First-principles data

cobalt nickel germanide (CoNi3Ge4) [Pm] by GGA-PBEsol → electronic density of states near the Fermi level (within about 0.2 eV) 0.332 states/eV per atom
TaSi2 [I4/mmm] by GGA-PBE → electronic density of states near the Fermi level (within about 0.2 eV) 0.284 states/eV per atom, average electron speed at the Fermi level 7.443 10⁵ m/s
Nb2Ge3C5 [R3m], in the Nb2Si3C5 lattice by GGA-PBEsol → electronic density of states near the Fermi level (within about 0.2 eV) 0.358 states/eV per atom
ReSTe [R3m] by LDA → electronic density of states near the Fermi level (within about 0.2 eV) 0.812 states/eV per atom, average electron speed at the Fermi level 2.860 10⁵ m/s
L12 PdCu3 [Pm-3m] by GGA-PBEsol → electronic density of states near the Fermi level (within about 0.2 eV) 0.378 states/eV per atom, average electron speed at the Fermi level 6.927 10⁵ m/s
magnesium ruthenium phosphide (MgRuP2) [R3m] by r2SCAN+rVV10 → electronic density of states near the Fermi level (within about 0.2 eV) 0.842 states/eV per atom, average electron speed at the Fermi level 3.440 10⁵ m/s
PdSi [Pnma], on the lattice of PdGe by r²SCAN → electronic density of states near the Fermi level (within about 0.2 eV) 0.257 states/eV per atom
Fe-Co-Pt-Au compound Fe2Co2PtAu3 [P4mm] by r²SCAN → electronic density of states near the Fermi level (within about 0.2 eV) 0.466 states/eV per atom, spin polarization near the Fermi level -59.27 %, maximum site-projected spin moment 3.288 μB
Ga2NSb [P3m1], in the Ga2NAs lattice by r2SCAN+rVV10 → electronic density of states near the Fermi level (within about 0.2 eV) 0.253 states/eV per atom, average electron speed at the Fermi level 5.240 10⁵ m/s
ruthenium niobium oxide (RuNbO4) [I-4m2] by RPBE → electronic density of states near the Fermi level (within about 0.2 eV) 0.511 states/eV per atom
ruthenium nickel silicide (RuNiSi4) [R-3m], pressurized to 4 GPa by LDA → electronic density of states near the Fermi level (within about 0.2 eV) 0.340 states/eV per atom
Zr-Ta-Al compound ZrTaAl2 [Pmm2], in the ZrTaSi2 lattice by GGA-PBE → electronic density of states near the Fermi level (within about 0.2 eV) 0.610 states/eV per atom, average electron speed at the Fermi level 4.021 10⁵ m/s
tin germanide (SnGe3) [P3m1], +1% strain applied along the [0001] axis by LDA → electronic density of states near the Fermi level (within about 0.2 eV) 0.186 states/eV per atom, strain energy 0.840 meV/atom, σ_uniaxial (tensile > 0) 1.097 GPa
InPN2 [P3m1] by GGA-PBEsol → electronic density of states near the Fermi level (within about 0.2 eV) 0.234 states/eV per atom, average electron speed at the Fermi level 4.866 10⁵ m/s
mercury tin selenide (HgSnSe3) [P3m1], uniaxial [11-20] strain of +3.6%, laterally clamped by LDA → electronic density of states near the Fermi level (within about 0.2 eV) 0.568 states/eV per atom, strain energy 7.919 meV/atom, σ_uniaxial (tensile > 0) 2.800 GPa
Mg2SbBr [R-3m] by GGA-PBE → electronic density of states near the Fermi level (within about 0.2 eV) 0.071 states/eV per atom
Fe2CoNiB4 [Pm], +2% biaxial strain in the (001) plane by PW91 → electronic density of states near the Fermi level (within about 0.2 eV) 0.556 states/eV per atom
WSi2C3 [Imm2] by LDA → electronic density of states near the Fermi level (within about 0.2 eV) 0.481 states/eV per atom
Au-Ag-Sn compound AuAgSn3 [C2] by revPBE → electronic density of states near the Fermi level (within about 0.2 eV) 0.374 states/eV per atom
Sr2NbTiO6 [P4/mmm], +1.6% uniaxial strain along [001], other dimensions held by AM05 → electronic density of states near the Fermi level (within about 0.2 eV) 0.201 states/eV per atom
Sn3Ge3Si4 [Imm2], +0.75% strain applied along the [010] axis by r2SCAN+rVV10 (remark: doubtful) → electronic density of states near the Fermi level (within about 0.2 eV) 0.071 states/eV per atom
CuSnO2, sheet, +1.5% biaxial strain in its plane by r²SCAN (remark: doubtful) → electronic density of states near the Fermi level (within about 0.2 eV) 0.252 states/eV per atom
Au-Ag-Sn compound AuAg2Sn2 [Aea2] by r²SCAN → electronic density of states near the Fermi level (within about 0.2 eV) 0.282 states/eV per atom
GeTa2C2Sn [P3m1], under biaxial strain of -0.5% in the (0001) plane by GGA-PBE → electronic density of states near the Fermi level (within about 0.2 eV) 0.505 states/eV per atom, strain energy 0.527 meV/atom, average of the two in-plane principal stresses (tension taken as positive) -1.118 GPa
Ta2Nb4CN2 [C2] by GGA-PBE → electronic density of states near the Fermi level (within about 0.2 eV) 0.333 states/eV per atom
VW2 [Fmmm] by GGA-PBEsol → electronic density of states near the Fermi level (within about 0.2 eV) 0.547 states/eV per atom, average electron speed at the Fermi level 6.368 10⁵ m/s
tungsten molybdenum carbide (W4MoC5) [Cm], pressurized to 10 GPa by r²SCAN → electronic density of states near the Fermi level (within about 0.2 eV) 0.145 states/eV per atom
GeSi3C3Sn [R3m], +1% uniaxial strain along [1-100] by GFN1-xTB (tight binding) → electronic density of states near the Fermi level (within about 0.2 eV) 0.111 states/eV per atom
ZrTi5C2N2 [C2] by WC → electronic density of states near the Fermi level (within about 0.2 eV) 0.779 states/eV per atom
barium titanium niobium sulfide (Ba2TiNbS6) [P-3m1] by GGA-PBEsol (remark: doubtful) → electronic density of states near the Fermi level (within about 0.2 eV) 0.110 states/eV per atom
SeMoO6 [P4/mmm], pressurized to 7.5 GPa by PBEsol+U → electronic density of states near the Fermi level (within about 0.2 eV) 0.380 states/eV per atom
bismuth vanadium selenide (BiVSe4) [P2/m] by PBE+D3(BJ) → electronic density of states near the Fermi level (within about 0.2 eV) 0.541 states/eV per atom, spin polarization near the Fermi level 46.42 %, maximum site-projected spin moment 0.653 μB